Calculated properties

Compound; Symmetry; Functional; Result
tetragonal Pt2Si; -; GGA-PBEsol; "C33 287.0 GPa; C44 68.40 GPa; Poisson's ratio (Hill) 0.347; polycrystalline P-wave velocity 4.716 km s⁻¹; isotropic aggregate VS 2.285 km s⁻¹; Debye temperature from elastic wave velocities 308.1 K"
CaTlInPbBr6; R3; r²SCAN; "C33 19.91 GPa; C44 8.08 GPa; CaIn2PbBr6–CaTl2PbBr6 mixing energy (R3 endmembers as reference) -0.023 meV per atom; Poisson's ratio (Hill) 0.374; polycrystalline P-wave velocity 2.433 km s⁻¹; isotropic aggregate VS 1.090 km s⁻¹"
Al3AuRu2; P4/mmm; GGA-PBEsol; "C33 326.6 GPa; C44 91.04 GPa; Poisson's ratio (Hill) 0.285; polycrystalline P-wave velocity 5.785 km s⁻¹; isotropic aggregate VS 3.173 km s⁻¹; Debye temperature from elastic wave velocities 437.9 K"
ThSrCl6; R-3; GGA-PBEsol; "C33 18.76 GPa; C44 9.68 GPa; Poisson's ratio (Hill) 0.246; polycrystalline P-wave velocity 2.222 km s⁻¹; isotropic aggregate VS 1.290 km s⁻¹; Debye temperature from elastic wave velocities 134.4 K"
ZnW4Ta5; P4/mmm; GGA-PBEsol; "C33 345.9 GPa; C44 76.82 GPa; Poisson's ratio (Hill) 0.352; polycrystalline P-wave velocity 4.454 km s⁻¹; isotropic aggregate VS 2.127 km s⁻¹; Debye temperature from elastic wave velocities 280.5 K"
Al2TeSe4; I4/m; GGA-PBEsol; "C33 89.14 GPa; C44 19.71 GPa; Poisson's ratio (Hill) 0.150; polycrystalline P-wave velocity 3.371 km s⁻¹; isotropic aggregate VS 2.163 km s⁻¹; Debye temperature from elastic wave velocities 241.6 K"
In3MgSr4; R-3m; GGA-PBEsol; "C33 70.26 GPa; C44 16.00 GPa; Poisson's ratio (Hill) 0.236; polycrystalline P-wave velocity 3.424 km s⁻¹; isotropic aggregate VS 2.014 km s⁻¹; Debye temperature from elastic wave velocities 208.1 K"
Mg2Sc3Ag; P4/mmm; GGA-PBEsol; "C33 68.18 GPa; C44 49.85 GPa; Poisson's ratio (Hill) 0.280; polycrystalline P-wave velocity 5.180 km s⁻¹; isotropic aggregate VS 2.862 km s⁻¹; Debye temperature from elastic wave velocities 342.0 K"
BaBrI; P-62m; GGA-PBEsol; "C33 40.93 GPa; C44 17.48 GPa; Poisson's ratio (Hill) 0.292; polycrystalline P-wave velocity 3.009 km s⁻¹; isotropic aggregate VS 1.631 km s⁻¹; Debye temperature from elastic wave velocities 164.8 K"
Cu3Fr3Sb2; R-3m; N12; "C33 32.05 GPa; C44 7.65 GPa; Poisson's ratio (Hill) 0.328; polycrystalline P-wave velocity 1.908 km s⁻¹; isotropic aggregate VS 0.964 km s⁻¹; Debye temperature from elastic wave velocities 97.80 K"
VCu3SSe3; R3m; r²SCAN; "C33 66.84 GPa; C44 27.65 GPa; Poisson's ratio (Hill) 0.251; polycrystalline P-wave velocity 3.862 km s⁻¹; isotropic aggregate VS 2.225 km s⁻¹; Debye temperature from elastic wave velocities 266.1 K"
Au2TlKTe2; P-3m1; GGA-PBEsol; "C33 28.95 GPa; C44 12.49 GPa; Poisson's ratio (Hill) 0.316; polycrystalline P-wave velocity 2.571 km s⁻¹; isotropic aggregate VS 1.332 km s⁻¹; Debye temperature from elastic wave velocities 143.5 K"